Computed values

The (001) surface plane of W2MoSi6 (space group C222) (19.9 Å thick film) was studied in SevenNet-l3i5 (machine-learned potential), where its specific surface energy equals 1.36 J/m2.